Simulation summary

amorphous multicomponent oxide with In, Ga and Zn cations in a mole ratio of 3:2:1, O atom (bonded to 1 In and 2 Ga at 1.87 to 2.16 Å), defect-free, melt-quenched sample 3 / LAK on r2SCAN geometries (remark: such values missed their lab check; a learned potential made the glass) / quadrupole coupling C_Q of ¹⁷O: 5.05 MHz
amorphous Ga-Zn-O with Ga:Zn = 1:1, O atom (bonded to 2 Ga and 2 Zn; 3.12 Å from the defect) (the higher in coupling of 2 such) at an O vacancy holding two H (charge 0; as two H on metals; the missing O was bonded to 2 Ga and 1 Zn; nearest metals Ga at 1.8 Å, Ga at 1.9 Å, Zn at 2.4 Å, Zn at 2.6 Å and Ga at 3.4 Å) / r2SCAN meta-GGA (remark: such values missed their lab check; a learned potential made the glass; includes a lasting rearrangement of the glass) / quadrupole coupling C_Q of ¹⁷O: 3.43 MHz / field-gradient asymmetry η: 0.79
amorphous In-Ga-Zn oxide (In:Ga:Zn = 2:1:3), O atom (bonded to 2 In, 1 Ga and 1 Zn at 1.85 to 2.41 Å), defect-free, quenched sample 4 / r2SCAN with semicore states (remark: such values missed their lab check; a learned potential made the glass) / quadrupole coupling C_Q of ¹⁷O: 2.65 MHz
amorphous In-Ga-O with In:Ga = 1:5, O atom (bonded to 1 In and 2 Ga; 3.08 Å from the defect) at an O vacancy with two H 4.2 and 7.2 Å away (charge +2; as one H on metal and a hydroxyl; the missing O was bonded to 3 Ga; the metals nearest to the vacant site are Ga at 1.9 Å, Ga at 2.2 Å, Ga at 2.3 Å, Ga at 3.0 Å and Ga at 3.0 Å) / LAK on r2SCAN geometries (remark: such values missed their lab check; a learned potential made the glass) / quadrupole coupling C_Q of ¹⁷O: 6.37 MHz
amorphous Ga-Zn-O with Ga:Zn = 5:1, O atom (bonded to 2 Ga and 1 Zn; 2.60 Å from the defect) at an O vacancy (charge +2; the missing O was bonded to 2 Ga and 1 Zn; nearest metals Zn at 2.1 Å, Ga at 2.4 Å, Ga at 2.6 Å, Ga at 2.9 Å and Ga at 3.2 Å) / HSE06 on r2SCAN geometries (remark: such values missed their lab check; a learned potential made the glass) / quadrupole coupling C_Q of ¹⁷O: 4.97 MHz
amorphous In-Ga oxide (In:Ga = 1:1), O atom (bonded to 1 In and 2 Ga; 2.92 Å from the defect) at an O vacancy (charge 0; the missing O was bonded to 1 In and 2 Ga; nearest metals Ga at 1.5 Å, Ga at 1.7 Å, In at 2.3 Å, In at 3.5 Å and In at 3.6 Å) / HSE06 on r2SCAN geometries (remark: such values missed their lab check; a learned potential made the glass) / quadrupole coupling C_Q of ¹⁷O: 4.44 MHz
amorphous Ga-Zn-O with Ga:Zn = 1:2, O atom (neighbours Ga at 1.96 Å (which has 4 O), Zn at 2.02 Å (4 O), Ga at 2.07 Å (4 O), Zn at 2.10 Å (4 O); 2.48 Å from the defect) at an O vacancy (charge +2; the missing O was bonded to 1 Ga and 3 Zn; nearest metals Ga at 2.1 Å, Zn at 2.3 Å, Zn at 2.4 Å, Zn at 2.5 Å and Zn at 3.2 Å) / HSE06 on r2SCAN geometries (remark: such values missed their lab check; a learned potential made the glass) / quadrupole coupling C_Q of ¹⁷O: -3.80 MHz / field-gradient asymmetry η: 0.20
amorphous In-Ga-Zn oxide (In:Ga:Zn = 1:4:1), O atom (bonded to 1 In and 2 Ga; 3.49 Å from the defect) at interstitial H (charge +1; as a hydroxyl; nearest metals Zn at 2.4 Å, In at 2.7 Å, In at 2.8 Å, Zn at 2.9 Å and Ga at 3.2 Å) / HSE06 on r2SCAN geometries (remark: such values missed their lab check; a learned potential made the glass) / quadrupole coupling C_Q of ¹⁷O: 5.13 MHz
amorphous In-Zn-O with In:Zn = 2:1, O atom (bonded to 2 In and 1 Zn; 2.96 Å from the defect) at an O vacancy holding one H (charge +1; as H on metal; the missing O was bonded to 4 In; nearest metals In at 1.9 Å, In at 2.4 Å, In at 2.4 Å, In at 2.8 Å and Zn at 3.5 Å) / r2SCAN meta-GGA (remark: such values missed their lab check; a learned potential made the glass) / quadrupole coupling C_Q of ¹⁷O: 4.64 MHz / field-gradient asymmetry η: 0.46
amorphous multicomponent oxide with In, Ga and Zn cations in a mole ratio of 1:2:1, O atom (bonded to 2 In and 2 Zn at 1.96 to 2.22 Å), defect-free, melt-quenched sample 7 / r2SCAN with semicore states (remark: such values missed their lab check; a learned potential made the glass) / quadrupole coupling C_Q of ¹⁷O: -1.88 MHz
amorphous In-Ga-O with In:Ga = 3:1, O atom (bonded to 1 In and 2 Ga; 3.16 Å from the defect) at an O vacancy with one H 2.6 Å away (charge -1; as H on metal; the missing O was bonded to 3 In; the metals nearest to the vacant site are In at 1.6 Å, In at 2.2 Å, In at 2.5 Å, In at 2.8 Å and Ga at 3.0 Å) / HSE06 on r2SCAN geometries (remark: such values missed their lab check; a learned potential made the glass; it may ionize in a larger cell; metals trap two of the electrons, and in HSE06 such forms are almost never as stable as charge +1) / quadrupole coupling C_Q of ¹⁷O: 6.25 MHz
amorphous In-Ga-O with In:Ga = 2:1, O atom (bonded to 3 In; 3.51 Å from the defect) at an O vacancy (charge +2; the missing O was bonded to 2 In and 1 Ga; nearest metals Ga at 2.1 Å, In at 2.3 Å, In at 2.4 Å, In at 3.4 Å and In at 3.6 Å) / r2SCAN meta-GGA (remark: such values missed their lab check; a learned potential made the glass) / quadrupole coupling C_Q of ¹⁷O: 4.58 MHz / field-gradient asymmetry η: 0.63
amorphous In-Ga-O with In:Ga = 1:2, O atom (bonded to 2 In and 2 Ga; 3.08 Å from the defect) at an O vacancy (charge 0; the missing O was bonded to 1 In and 2 Ga; nearest metals In at 1.7 Å, Ga at 1.8 Å, Ga at 2.8 Å, Ga at 3.1 Å and In at 3.3 Å) / r2SCAN meta-GGA (remark: such values missed their lab check; a learned potential made the glass; includes a lasting rearrangement of the glass) / quadrupole coupling C_Q of ¹⁷O: 5.16 MHz / field-gradient asymmetry η: 0.31
a-Ga2O3, O atom (bonded to 3 Ga; 2.38 Å from the defect) at interstitial H (charge +1; as a hydroxyl; nearest metals Ga at 2.3 Å, Ga at 2.4 Å, Ga at 2.4 Å, Ga at 2.5 Å and Ga at 2.9 Å) / LAK on r2SCAN geometries (remark: such values missed their lab check; a learned potential made the glass) / quadrupole coupling C_Q of ¹⁷O: 4.55 MHz
InGaZnO4 (amorphous, quench rate = 3 K/ps), O atom (bonded to 1 In and 3 Zn at 1.91 to 2.17 Å), defect-free, melt-quenched sample 6 / LAK on r2SCAN geometries (remark: such values missed their lab check; a learned potential made the glass) / quadrupole coupling C_Q of ¹⁷O: 1.42 MHz
amorphous Ga-Zn-O with Ga:Zn = 1:5, O atom (neighbours Ga at 1.95 Å (which has 3 O), Zn at 1.96 Å (4 O), Ga at 1.96 Å (5 O), Zn at 2.07 Å (4 O); 3.03 Å from the defect) at an O vacancy with one H 2.8 Å away (charge -1; as H on metal; the missing O was bonded to 1 Ga and 2 Zn; the metals nearest to the vacant site are Zn at 1.5 Å, Ga at 1.6 Å, Zn at 1.9 Å, Zn at 3.2 Å and Zn at 3.5 Å) / HSE06 on r2SCAN geometries (remark: such values missed their lab check; a learned potential made the glass; metals trap two of the electrons, and in HSE06 such forms are almost never as stable as charge +1) / quadrupole coupling C_Q of ¹⁷O: -3.48 MHz / field-gradient asymmetry η: 0.84
amorphous multicomponent oxide with In, Ga and Zn cations in a mole ratio of 1:3:6, O atom (bonded to 2 Ga and 1 Zn; 3.42 Å from the defect) at an O vacancy holding one H (charge +1; as H on metal; the missing O was bonded to 1 Ga and 3 Zn; nearest metals Ga at 1.8 Å, Zn at 2.0 Å, Zn at 2.3 Å, Zn at 2.8 Å and Ga at 3.4 Å) / LAK on r2SCAN geometries (remark: such values missed their lab check; a learned potential made the glass) / quadrupole coupling C_Q of ¹⁷O: 3.65 MHz
amorphous In-Zn-O with In:Zn = 5:1, O atom (bonded to 3 In and 1 Zn; 3.69 Å from the defect) at interstitial H (charge +1; as a hydroxyl; nearest metals Zn at 2.4 Å, In at 2.6 Å, In at 2.7 Å, In at 3.0 Å and In at 3.1 Å) / LAK on r2SCAN geometries (remark: such values missed their lab check; a learned potential made the glass) / quadrupole coupling C_Q of ¹⁷O: 3.34 MHz
amorphous In-Zn-O with In:Zn = 1:2, O atom (bonded to 2 In and 2 Zn; 3.28 Å from the defect) at an O vacancy holding one H (charge -1; as H on metal; the missing O was bonded to 2 In and 2 Zn; nearest metals In at 1.9 Å, Zn at 2.1 Å, Zn at 2.1 Å, In at 2.2 Å and Zn at 3.5 Å) / LAK on r2SCAN geometries (remark: such values missed their lab check; a learned potential made the glass; it may ionize in a larger cell; metals trap two of the electrons, and in HSE06 such forms are almost never as stable as charge +1; the sign means little, as η is near 1) / quadrupole coupling C_Q of ¹⁷O: 2.27 MHz
amorphous In-Zn-O with In:Zn = 1:3, O atom (bonded to 2 In and 1 Zn; 3.59 Å from the defect) at an O vacancy holding one H (charge -1; as H on metal; the missing O was bonded to 3 In and 1 Zn; nearest metals In at 1.6 Å, In at 2.0 Å, Zn at 2.3 Å, In at 2.7 Å and In at 3.6 Å) / LAK on r2SCAN geometries (remark: such values missed their lab check; a learned potential made the glass; it may ionize in a larger cell; metals trap two of the electrons, and in HSE06 such forms are almost never as stable as charge +1) / quadrupole coupling C_Q of ¹⁷O: 4.50 MHz
amorphous multicomponent oxide with In, Ga and Zn cations in a mole ratio of 1:3:2, O atom (bonded to 2 Ga and 1 Zn at 1.84 to 2.10 Å), defect-free, melt-quenched sample 8 / r2SCAN with semicore states (remark: such values missed their lab check; a learned potential made the glass) / quadrupole coupling C_Q of ¹⁷O: 3.42 MHz
amorphous Ga-Zn-O with Ga:Zn = 2:1, O atom (bonded to 2 Ga and 1 Zn; 3.66 Å from the defect) at an O vacancy (charge 0; the missing O was bonded to 2 Ga and 1 Zn; nearest metals Zn at 1.3 Å, Ga at 1.6 Å, Ga at 2.8 Å, Ga at 3.2 Å and Ga at 3.5 Å) / r2SCAN meta-GGA (remark: such values missed their lab check; a learned potential made the glass; includes a lasting rearrangement of the glass) / quadrupole coupling C_Q of ¹⁷O: 5.47 MHz / field-gradient asymmetry η: 0.53
amorphous multicomponent oxide with In, Ga and Zn cations in a mole ratio of 3:1:1, O atom (bonded to 2 In and 2 Zn; 3.13 Å from the defect) at an O vacancy (charge 0; the missing O was bonded to 3 In and 1 Zn; nearest metals In at 2.0 Å, In at 2.1 Å, Zn at 2.5 Å, In at 2.7 Å and Zn at 2.9 Å) / LAK on r2SCAN geometries (remark: such values missed their lab check; a learned potential made the glass; it may ionize in a larger cell) / quadrupole coupling C_Q of ¹⁷O: -2.31 MHz
amorphous In-Ga-Zn oxide (In:Ga:Zn = 2:1:2), O atom (bonded to 2 Ga and 1 Zn; 2.66 Å from the defect) at an O vacancy with one H 2.2 Å away (charge -1; as H on metal; the missing O was bonded to 2 In and 1 Zn; the metals nearest to the vacant site are Zn at 1.7 Å, In at 2.0 Å, In at 2.4 Å, Zn at 2.9 Å and Ga at 3.5 Å) / LAK on r2SCAN geometries (remark: such values missed their lab check; a learned potential made the glass; metals trap two of the electrons, and in HSE06 such forms are almost never as stable as charge +1) / quadrupole coupling C_Q of ¹⁷O: 5.67 MHz
amorphous multicomponent oxide with In, Ga and Zn cations in a mole ratio of 10:1:1, O atom (bonded to 3 In; 1.51 Å from the defect) at interstitial H (charge +1; as a hydroxyl; nearest metals In at 2.6 Å, In at 2.6 Å, Zn at 2.7 Å, In at 2.8 Å and In at 3.3 Å) / LAK on r2SCAN geometries (remark: such values missed their lab check; a learned potential made the glass) / quadrupole coupling C_Q of ¹⁷O: -3.26 MHz
amorphous multicomponent oxide with In, Ga and Zn cations in a mole ratio of 2:3:1, O atom (bonded to 2 Ga and 1 Zn at 1.83 to 1.97 Å), defect-free, melt-quenched sample 8 / r2SCAN with semicore states (remark: such values missed their lab check; a learned potential made the glass) / quadrupole coupling C_Q of ¹⁷O: 5.39 MHz
amorphous In-Zn-O with In:Zn = 1:1, O atom (bonded to 3 In and 1 Zn; 3.60 Å from the defect) at an O vacancy (charge 0; the missing O was bonded to 3 In; nearest metals In at 2.0 Å, In at 2.3 Å, In at 2.6 Å, Zn at 3.2 Å and Zn at 3.3 Å) / r2SCAN meta-GGA (remark: such values missed their lab check; a learned potential made the glass; it may ionize in a larger cell) / quadrupole coupling C_Q of ¹⁷O: 2.78 MHz / field-gradient asymmetry η: 0.47